Calculated properties

homogeneous gas reaction in which IrCl3 oxidatively adds H2O to afford IrH(OH)Cl3 | ωB97M-V//ωB97X-D3(BJ) (remark: this method missed its lab check on activation energies; strong spin-orbit coupling is left out) | H(TS) − H(separated reactants) at 298 K on the triplet (S = 1) surface: 65.0 kJ mol⁻¹
amorphous ternary oxide containing indium and zinc in a mole ratio of 2 to 1, In atom (bonded to 6 O; to 5 O without the defect; 3.24 Å from the defect) at interstitial H (charge -1; as a hydroxyl; nearest metals Zn at 2.4 Å, In at 2.6 Å, In at 2.7 Å, Zn at 2.8 Å and In at 2.9 Å) | HSE06 on r2SCAN geometries (remark: such values missed their lab check, which had only other elements; a learned potential made the glass; it may ionize in a larger cell; metals trap two of the electrons, and in HSE06 such forms are almost never as stable as charge +1; includes a lasting rearrangement of the glass) | indium-115 quadrupolar coupling C_Q: 298 MHz
SiI3 on Ni-terminated δ-Ni2Si(100) (b < a < c setting) with 13.4 Si nm⁻² preadsorbed, 1.05 nm² cell | r2SCAN+rVV10//rev-vdW-DF2 (remark: the same calculation in rev-vdW-DF2 missed its lab check on clean surfaces; the surface itself rearranges) | ΔEf (vs. HI(g), SiH4(g), H2(g)): -3.84 eV
diamond cubic silicon, sulfur-carbon pair (S_Si–C_i), charge +1, Cs symmetry | r2SCAN meta-GGA | length of the C–S bond at the defect center in a supercell of 64 lattice sites with single-k-point sampling: 1.738 Å | total spin moment m_spin: 1 Bohr magnetons
MoC (P-6m2), (10-10) surface, WC-type structure, 17.7 Å slab, with a stepped cut in a cell of 5.64 × 5.82 Å, on one of the slab's two faces, for the C atom 0.05 Å below the outermost atom | r2SCAN meta-GGA | Bader charge: -0.99 e | minimum C-C distance: 1.505 Å
θ-aluminum oxide (C2/m), interstitial nitrogen (N_i), in the lowest form on its migration path | r2SCAN meta-GGA (remark: a rival form or path lies close; not checked against measurements) | lowest principal elastic dipole moment at charge -3 and EF = Ev (positive sign: defect expands the lattice): 10.4 eV | intermediate principal double-force moment of the defect (elastic dipole, positive = expansive), charge -3, Fermi level at the top of the valence band: 26.2 eV | most positive principal value of the elastic dipole tensor for charge state -3, Fermi level pinned at the VBM (positive for an expansive defect): 28.6 eV
beta-silicon nitride, interstitial gold (Au_i), charge +1, no free-carrier scattering, 1e20 defects/cm³, averaged over directions | r2SCAN + T-matrix and Boltzmann transport (remark: this method missed its lab check on dopants that give free carriers; the defect's scattering is probably a little low; this method makes the pure crystal's conductivity far too high; a defect's relative effect may be much too large) | relative decrease in lattice thermal conductivity κL at 300 K: 43 %
amorphous In-Ga-Zn oxide (In:Ga:Zn = 2:1:2), O atom (bonded to 2 In and 1 Zn; 3.92 Å from the defect) at interstitial H (charge +1; as a hydroxyl; nearest metals Zn at 2.4 Å, Zn at 2.4 Å, In at 2.5 Å, In at 2.6 Å and Ga at 2.7 Å) | LAK on r2SCAN geometries (remark: such values missed their lab check; a learned potential made the glass) | C_Q (e²qQ/h) of ¹⁷O: 4.15 MHz
ligand-exchange pathway from NbI5 + SiH(CH3)3 to NbHI4 + SiI(CH3)3 in the gas phase | transition-state theory with Eckart tunneling on r2SCAN-D4//ωB97X-D3(BJ) (remark: not checked against measurements) | log10 of the bimolecular rate constant in cm³/(molecule·s) at 100 °C (high-pressure limit): -22.1 | log10 of the bimolecular rate constant in cm³/(molecule·s) at 200 °C (high-pressure limit): -20.8 | log10 of the bimolecular rate constant in cm³/(molecule·s) at 300 °C (high-pressure limit): -19.9 | log10 of the bimolecular rate constant in cm³/(molecule·s) at 400 °C (high-pressure limit): -19.2
cubic Ir (iridium) (Fm-3m), tungsten atoms randomly occupying iridium lattice sites, 5.8 per 100 lattice sites | r2SCAN on PBEsol geometries | density of states at the Fermi level: 0.81 states/(eV atom)
Si(SiH3)F2-H + H2O2 + NH3 reaction in water oxidizing the Si-H bond (silicon cluster model), 3 further explicit waters, etchant at 1 mol/L, its parts already together, multistep oxidation | ωB97M-V/SMD//B3LYP-D4 (remark: this method missed its lab check) | electronic energy of the reactant complex relative to the isolated reactants: -31.1 kJ mol⁻¹ | relative electronic energy of TS1 (Si–O formation and H transfer, separated reactants set to zero): -26.5 kJ mol⁻¹ | ΔE_elec of the intermediate (adduct) vs. separated reactants: -82.8 kJ mol⁻¹ | E_elec(PC) rel. to isolated reactants: -548.9 kJ mol⁻¹
gas-phase conversion of MoO2Br2 to MoO2(SiCl3)Br via silylation by Si2Cl6 with release of SiBrCl3 | transition-state theory with Eckart tunneling on PW6B95-D3(BJ)//ωB97X-D3(BJ) (remark: not checked against measurements) | log10 of the bimolecular rate constant in cm³/(molecule·s) at 100 °C (high-pressure limit): -45.2 | log10 of the bimolecular rate constant in cm³/(molecule·s) at 200 °C (high-pressure limit): -39.0 | log10 of the bimolecular rate constant in cm³/(molecule·s) at 300 °C (high-pressure limit): -35.0 | log10 of the bimolecular rate constant in cm³/(molecule·s) at 400 °C (high-pressure limit): -32.1
the reaction Rh(EtCp)(chd)* → Rh(chd)* + (EtCp)* on Rh(111) precovered with 7.6 CO per nm², 1.57 nm² cell, chd: 1,3-cyclohexadiene | RPBE//rev-vdW-DF2 (remark: a lower path may have been missed; DFT didn't follow the whole path; the reactant is unbound in this method, so this means little) | activation energy (Ea) relative to the adsorbed reactant state: 0.60 eV
clean Ge(100)-p(2×2) with buckled dimers, C atom (in CH3O; bonded to 3 H and O) of the adsorbed product of the step MeOH → OMe* + H* (MeOH dissociates at a bond to H), coverage 0.78 per nm² | HSE06 ΔSCF on r2SCAN+rVV10 geometries (remark: the product may have lower forms) | binding energy Eb of the carbon 1s level with respect to the vacuum level of the surface without adsorbates (calibrated to one measured line): 290.60 eV
a shorted capacitor of polar (Pca21) Hf0.5Zr0.5O2 (001) between Ti-ended TiN(111) electrodes, 8 cation planes thick, ordered alloy, rock-salt TiN strained to fit the film, abrupt single-domain model, polarization counted from cubic fluorite, with La in place of all the outermost cations and 1/2 O removed for each outermost cation at its top interface, polarized away from the top interface | PBEsol with a finer k-mesh on r2SCAN+rVV10 geometries (remark: the same calculation in HSE06 missed its lab check; the film became distorted at an interface) | n-type Schottky barrier with polarisation pointing away from the interface: 1.60 eV | electron barrier Φe at the interface with positive bound polarization charge: 0.25 eV | p-type Schottky barrier with polarisation pointing away from the interface: 2.42 eV | hole injection barrier at the electrode to which the polarization points: 3.77 eV
SiH2I2 adsorbed on Si-terminated CoSi2(111) precovered with 1.3 iPr-amd per nm², 1.49 nm² cell, iPr-amd: N,N'-diisopropylacetamidinate | optB88-vdW//rev-vdW-DF2 (remark: the same calculation in rev-vdW-DF2 missed its lab check on clean surfaces; the clean surface's cell may differ in width) | coverage-induced change in adsorption energy from the clean surface (positive if weaker): -0.06 eV
cubic boron arsenide, vacancy-hydrogen pair (V_As–H_i), charge +1, C3v symmetry, local vibrational mode: the 3rd highest of 3 found about its light atoms, mostly of atoms other than the defect's H, in a phonon gap | HSE06 at r2SCAN's lattice (remark: its lab check passed, but had no case like this) | harmonic wavenumber for a supercell of 64 lattice sites with single-k-point sampling: 505 cm-1
a 5-atom Ru cluster on hydroxylated monoclinic HfO2(-111), with 2.3 terminal OH and 2.3 bridging OH per nm², lowest flat-lying form | r2SCAN+rVV10 (remark: the flat form isn't level) | min. d(Ru–Ru), intracluster: 2.27 Å | shortest adsorbate–O(surface) distance: 2.06 Å | Bader charge transfer from the cluster to the support (positive when the cluster loses electrons): 0.28 e | μ_spin(cluster), Hirshfeld: 1.9 Bohr magnetons | metal–support adhesion energy of the whole cluster, with the free cluster held in its adsorbed shape (positive if bound): 5.74 eV
bare Ta(110), C atom (bonded to 3 H and Si, and to Ta of the surface) of intact adsorbed SiMe3(NHSiMe3), coverage 0.81 per nm² | r2SCAN+rVV10 | distance from C to its nearest bonded H neighbour: 1.09 Å | longest C–H bond: 1.11 Å | carbon–silicon bond length: 1.86 Å | bond length between adsorbate C and surface Ta: 2.78 Å | z coordinate relative to the highest non-hydrogen atom of the slab without adsorbate: 2.8 Å
beta-gallium(III) oxide (C2/m), selenium substitutional on oxygen (SeO), charge +2, on the O site with 3 Ga at 1.84 to 1.94 Å, atom: Ga with 3 O at 1.80 to 1.84 Å and 1 Se at 2.35 Å, 2.4 Å from the defect | r2SCAN ΔSCF (remark: such values missed their lab check, which had only other elements) | Ga 2p core-level shift relative to the same site in the perfect crystal: 0.97 eV | Ga 2p core-level shift with respect to the site-averaged pristine bulk value: 1.01 eV | Ga 2p initial-state CLS vs. the equivalent site in defect-free bulk: 1.26 eV | screening contribution to the Ga 2p binding-energy shift with respect to the corresponding site in the pristine crystal: -0.29 eV
Mo (molybdenum) (Im-3m), ordered alloy with palladium at a site fraction x = 1/16 on the molybdenum sublattice, neutral Mo15Pd cell of symmetry Pm-3m, in tension along [100], other stresses relaxed | r2SCAN meta-GGA | transverse strain ε_[010] under an applied tensile strain of 1%: -0.3 % | transverse strain ε_[010] under an applied tensile strain of 2.5%: -0.7 % | transverse strain ε_[010] under an applied tensile strain of 5%: -1.4 % | transverse strain ε_[010] under an applied tensile strain of 7.5%: -2.1 % | transverse strain ε_[010] under an applied tensile strain of 10%: -2.9 % | transverse strain ε_[010] under an applied tensile strain of 11.2%: -3.3 %
alpha-quartz silicon dioxide, carbon-fluorine pair (C_Si–F_i), net spin 1 μB at charge -2 and 0 μB at charge -3 | HSE06 hybrid DFT (remark: it has rearranged away from the named sites; the pair isn't bound at some charges; an unsure charge correction) | transition level ε(-2/-3) measured from the VBM: 7.10 eV | transition level ε(-2/-3) measured down from the CBM: 0.72 eV
a free-standing (011) film of 6 cation layers cut from polar orthorhombic (Pca21) Hf0.5Zr0.5O2, polar axis c, Hf and Zr in alternate planes, with 1 × (OH⁻ added on the positive face and H⁺ added on the negative face) per 37 Å² cell | HSE06 on r2SCAN+rVV10 geometries (remark: not checked against measurements; the bare film is only metastable; sensitive to the arrangement of H) | ionization potential change ΔI compared with the bare slab (bulk valence band top to vacuum level, both faces averaged): -0.13 eV
amorphous In-Zn oxide (In:Zn = 5:1), O atom (bonded to 3 In at 2.11 to 2.14 Å), defect-free, quenched sample 6 | LAK on r2SCAN geometries (remark: such values missed their lab check; a learned potential made the glass) | C_Q (e²qQ/h) of ¹⁷O: 4.32 MHz